First-principles data

## ZrGe (P63/mmc)
MACE-MPA-0 (machine-learned potential) results
remark: doubtful: it relaxed to a cell whose proportions differ from the given one's by over 8%
cell volume per atom: 20.5 Å3/atom

## SnPbGe4 (Imm2)
PBEsol results
cell volume per atom: 27.4 Å3/atom

## Sn4S5Se3 (Pm)
OFR2 results
remark: doubtful: it includes the strain energy of another functional's geometry
E_form: -0.46 eV per atom

## Mg2CdZnS4 (P-42m)
PBE0-1/3 results
remark: doubtful: it includes the strain energy of another functional's geometry
energy of mixing ΔE_mix (reference states: Mg3ZnS4 and Cd3ZnS4, both in space group P-43m): -0.008 meV per atom

## Hf2Au2CuZnAl2 (P-4m2)
r2SCAN+SOC results
average DOS within approximately ±0.2 eV of the Fermi level: 0.318 states/eV per atom

## MgCd3S4 (P3m1), uniaxially strained by +1.5% along [0001]
PBEsol+D3(BJ) results
energy relative to the unstrained structure: 0.878 meV per atom
uniaxial stress (tension positive): 0.859 GPa

## CdHg4Te5 (I-4m2)
PBEsol results
cell volume per atom: 34.5 Å3/atom

## ZrAuZn4 (P6/mmm)
PBEsol results
cell volume per atom: 15.6 Å3/atom

## CBiO3 (R-3m)
MACE-MPA-0+D3(BJ) (machine-learned potential) results
cell volume per atom: 13.9 Å3/atom

## 1T-GeI2
r2SCAN+rVV10 results
density ρ: 5.080 g/cm^3
average nearest-neighbor distance ⟨d_NN⟩: 3.001 Å
unit-cell parameter a: 4.225 Å
cell length c: 6.902 Å
average distance from the Ge site to its 6 nearest neighbors: 3.001 Å
expt.: a = 4.249 Å (CdI2 type)

## Ba2LaNbO6 (C2/m), -1% uniaxial strain along [010]
r2SCAN+D3(BJ) results
lowest ω_opt(Γ) (< 0 if imaginary): 62.50 cm-1
average ε_∞: 4.502
orientationally averaged refractive index in the long-wavelength limit: 2.122

## LaNi2As2 (P-3m1), in the unit cell of SrNi2As2
PBEsol results
bulk resistivity at room temperature: 22.0 uOhm cm